bare ruthenium(0001), reaction Hf(NMe2)4 → C8H23HfN4* + H* (by C-H scission; Hf(NMe2)4 = tetrakis(dimethylamido)hafnium) at a full inhibitor layer of p-toluidine (bound by toluidine → C7H8N* + ½ H2; 1.9 per nm²), 1.57 nm² cell by rev-vdW-DF2//r2SCAN+rVV10 (remark: not checked against measurements; an unconfirmed saddle) => transition-state energy relative to the separated reactants 0.81 eV, barrier height measured from the adsorbed state 1.52 eV, inhibitor-induced shift in transition-state energy (inhibited minus uninhibited surface, each at its best site) 3.64 eV
bare Cu(111), reaction [C2H3O2]* + HfCp2Me2 → Me* + [C2H3O2]Hf(C5H5)2Me* (HfCp2Me2 = bis(cyclopentadienyl)dimethylhafnium) at a full inhibitor layer of acetic acid (bound by AcOH → C2H3O2* + ½ H2; 6.7 per nm²), 1.48 nm² cell, gas at 10 Pa by transition-state theory on rev-vdW-DF2//r2SCAN+rVV10 (remark: not checked against measurements; a product has no bond to the surface, and might desorb; with estimated vibrations) => log10(k_rev/s⁻¹) at 250 °C -8.2
amorphous HfO2 with 6.7 OH/nm², trichloro(propyl)silane adsorbed, 1.19 nm² cell by transition-state theory on ωB97M-V//r2SCAN+rVV10 (remark: not checked against measurements; includes a rearrangement of the surface; one patch of a glass that a learned potential made) => Arrhenius Ea for molecular desorption at 250 °C 0.91 eV, log10 k_des (k_des in s⁻¹) for desorption of the intact molecule at 150 °C 8.0, log10 k_des (k_des in s⁻¹) for desorption of the intact molecule at 250 °C 10.1, log10 k_des (k_des in s⁻¹) for desorption of the intact molecule at 350 °C 11.5, log10 k_des (k_des in s⁻¹) for desorption of the intact molecule at 450 °C 12.5
bare Rh(111), reaction Ru(EtCp)2 → Ru(EtCp)* + EtCp* (Ru(EtCp)2 = bis(ethylcyclopentadienyl)ruthenium) at a full inhibitor layer of aniline (bound by aniline → C6H6N* + ½ H2; 3.0 per nm²), 0.99 nm² cell, gas at 10 Pa by transition-state theory on optB88-vdW//r2SCAN+rVV10 (remark: not checked against measurements; an unconfirmed saddle; crowded by its periodic images; its electronic state is in doubt; r2SCAN+rVV10's magnetism here may be an artefact; the inhibitors move aside, over an unknown barrier; with estimated vibrations) => base-10 logarithm of the unimolecular rate constant from the adsorbed state in s⁻¹ at 250 °C -23.7
bare TiN(100) surface, Mo(CO)6 adsorbed, 1.16 nm² cell by optB88-vdW//r2SCAN+rVV10 (remark: not checked against measurements) => adsorption energy for molecular (undissociated) adsorption, negative if favorable -1.33 eV
amorphous SiO2 with 4.1 OH/nm², reaction [C6H5O]* + MoO2Cl2 → Cl* + [C6H5O]MoO2Cl at a full inhibitor layer of phenol (bound by phenol + OH* → C6H5O* + H2O; 4.1 per nm²), less one molecule per cell,, 1.45 nm² cell by rev-vdW-DF2//r2SCAN+rVV10 (remark: not checked against measurements; one patch of a glass that a learned potential made; the slab has a lower form) => transition-state energy relative to the separated reactants 1.41 eV, barrier height measured from the adsorbed state 1.83 eV, energy of the adsorbed products relative to the separated reactants 0.36 eV, net reaction energy with reactants and products at infinite separation 0.70 eV
bare cubic-phase TaN(100) with a distortion, tetrakis(dimethylamido)hafnium adsorbed on a full inhibitor layer of 3-hexyne (bound by hexyne → C6H9* + ½ H2; 3.2 per nm²), 1.54 nm² cell by transition-state theory on r2SCAN+rVV10 (remark: not checked against measurements; its electronic state is in doubt; the ideal slab's distortion is peculiar to this cell; with estimated vibrations) => Arrhenius Ea for molecular desorption at 250 °C 0.69 eV, lg(A/s⁻¹) for desorption of the undissociated molecule, T = 250 °C 19.1, log10 k_des (k_des in s⁻¹) for desorption of the intact molecule at 150 °C 10.8, log10 k_des (k_des in s⁻¹) for desorption of the intact molecule at 250 °C 12.4
bare W(110), (cyclopentadienyl)trimethoxohafnium adsorbed on a full inhibitor layer of aniline (bound by aniline → C6H6N* + ½ H2; 2.7 per nm²), 1.48 nm² cell by transition-state theory on r2SCAN+rVV10 (remark: not checked against measurements; with estimated vibrations) => Arrhenius Ea for molecular desorption at 250 °C 0.80 eV, lg(A/s⁻¹) for desorption of the undissociated molecule, T = 250 °C 18.3, log10 k_des (k_des in s⁻¹) for desorption of the intact molecule at 150 °C 8.8, log10 k_des (k_des in s⁻¹) for desorption of the intact molecule at 250 °C 10.6, log10 k_des (k_des in s⁻¹) for desorption of the intact molecule at 350 °C 11.8
β-Si3N4(0001) with 6.0 OH and 6.0 NH per nm², carrying the product of O-H* + Mo(NMe2)4 → O-Mo(NMe2)3* + HNMe2, reaction Mo(NMe2)3* + H2 → MoH(NMe2)2* + HNMe2, 1.50 nm² cell, gas at 10 Pa by transition-state theory on r2SCAN+rVV10 (remark: not checked against measurements; the precursor's own reaction is doubtful; the slab has a lower form) => log10(k_rev/s⁻¹) at 250 °C 7.6, log10 of the reaction probability at 250 °C -13.2